Computed values

## monoclinic Ti3VPdSi3 [Pm], neutral vanadium antisite on the Pd site, calculated in a cell of 32 atoms
LDA results
density of states within about 0.4 eV of the Fermi level: 0.817 states/eV per atom

## tetragonal Cs3PtO4 [I4/mmm]
MACE-MPA-0 (machine-learned potential) results
lowest optical phonon at the zone centre (negative if imaginary): 34.58 cm⁻¹

## orthorhombic FeRuAl6 [Pmn21]
HSE06 results
calculated band gap: 0.49 eV

## Nb4CuSi [P4/mcc]
SG4 results
density of states within about 0.4 eV of the Fermi level: 0.868 states/eV per atom